According to DFT-r2SCAN, RuSi2Zr2 (Immm, No. 71) has a first-shell Si bond distance (max.) of 2.414 Å. At the DFT-HSE06 level, Cu2S3Si (Imm2, No. 44) (under biaxial strain of -1.5% in the (010) plane) shows a first-shell Si bond distance (max.) of 2.240 Å and an out-of-plane strain ε_⊥ for the (010) orientation of 1.091 %. At the DFT-r2SCAN level, Si3C2 (Cm) (+1.6% biaxial strain in the (001) plane) shows a first-shell Si bond distance (max.) of 2.360 Å and an out-of-plane strain ε_⊥ for the (001) orientation of -1.122 %. According to DFT-r2SCAN, C49 Si2Zr (uniaxial strain ∥ [100]: -3%) has a first-shell Si bond distance (max.) of 2.957 Å and a mean lateral strain ε_lat of 0.854 %. According to DFT-r2SCAN, Si (C2/m, No. 12) (under biaxial strain of +1.5% in the (001) plane) has a first-shell Si bond distance (max.) of 2.431 Å and an out-of-plane strain ε_⊥ for the (001) orientation of -0.886 %. According to DFT-r2SCAN, CrB-type SiZr (under biaxial strain of +1% in the (010) plane) has a first-shell Si bond distance (max.) of 2.913 Å and an out-of-plane strain ε_⊥ for the (010) orientation of -0.398 %. According to DFT-r2SCAN, Ga4SiO8 (C2/m) (+3% biaxial strain in the (001) plane) has a first-shell Si bond distance (max.) of 1.912 Å and an out-of-plane strain ε_⊥ for the (001) orientation of -1.947 %. According to DFT-r2SCAN, CSi (Imm2, No. 44) (under biaxial strain of -1.6% in the (100) plane) has a first-shell Si bond distance (max.) of 1.915 Å and an out-of-plane strain ε_⊥ for the (100) orientation of 0.441 %. At the DFT-r2SCAN level, Cu2Se3Si (Imm2, No. 44) (at 2 GPa) shows a first-shell Si bond distance (max.) of 2.407 Å and a volumetric strain of -2.569 %. At the DFT-r2SCAN level, C2Ge6PbSi7 (Imm2, No. 44) (uniaxial strain ∥ [001]: +1.6%) shows a first-shell Si bond distance (max.) of 2.322 Å and a mean lateral strain ε_lat of -0.496 %. According to DFT-r2SCAN, GeSi3 (Cc, No. 9) (uniaxial strain ∥ [100]: -3%) has a first-shell Si bond distance (max.) of 2.442 Å and a mean lateral strain ε_lat of 0.562 %. According to DFT-r2SCAN, GeNi2Si5Sr2 (Amm2, No. 38) (at 4 GPa) has a first-shell Si bond distance (max.) of 2.523 Å and a volumetric strain of -3.855 %. At the DFT-r2SCAN level, CoAlSi (P21/m) (at 3 GPa) shows a first-shell Si bond distance (max.) of 2.800 Å and a volumetric strain of -1.898 %. At the DFT-r2SCAN level, Ge3Si (Pmma, No. 51) shows a first-shell Si bond distance (max.) of 2.410 Å. At the DFT-HSE06 level, Ge5Si3 (Cm, No. 8) (under biaxial strain of +1% in the (010) plane) shows a first-shell Si bond distance (max.) of 2.434 Å and an out-of-plane strain ε_⊥ for the (010) orientation of -0.402 %. At the DFT-r2SCAN level, BaO10Si2Sr5 (Fmm2, No. 42) (under biaxial strain of -1.2% in the (001) plane) shows a first-shell Si bond distance (max.) of 1.636 Å and an out-of-plane strain ε_⊥ for the (001) orientation of 1.088 %. According to DFT-r2SCAN, SnSi3 (Pmma) (-2% uniaxial strain along [001]) has a first-shell Si bond distance (max.) of 2.545 Å and a mean lateral strain ε_lat of 0.597 %. According to DFT-PBEsol, CSi5 (Imm2, No. 44) (at 3 GPa) has a first-shell Si bond distance (max.) of 2.325 Å and a volumetric strain of -2.460 %. According to DFT-r2SCAN, CoSi (Immm, No. 71) has a first-shell Si bond distance (max.) of 2.467 Å. According to DFT-r2SCAN, orthorhombic Bi2O5Si (Cmc2_1, No. 36) (uniaxial strain ∥ [100]: -2%) has a first-shell Si bond distance (max.) of 1.667 Å and a mean lateral strain ε_lat of 0.510 %. According to DFT-r2SCAN, coesite (SiO2) (C2/c) (+0.5% biaxial strain in the (010) plane) has a first-shell Si bond distance (max.) of 1.624 Å and an out-of-plane strain ε_⊥ for the (010) orientation of -0.237 %. At the DFT-r2SCAN level, GeSiSn2 (C2, No. 5) (uniaxial strain ∥ [100]: -1.2%) shows a first-shell Si bond distance (max.) of 2.605 Å and a mean lateral strain ε_lat of 0.263 %. According to r²SCAN+rVV10, PdS3Si (C2/m, No. 12) (uniaxial strain ∥ [010]: -2.25%) has a first-shell Si bond distance (max.) of 2.141 Å and a mean lateral strain ε_lat of 0.677 %. At the DFT-r2SCAN level, CGeSi2 (Pmn2_1, No. 31) (uniaxial strain ∥ [010]: -1.2%) shows a first-shell Si bond distance (max.) of 2.018 Å and a mean lateral strain ε_lat of 0.512 %.